compound  space group  system  theory  calculated band gap [eV]
Ca5Ag4Zn  P4/mmm  (101) surface, 10.7 Å film  HSE  0.00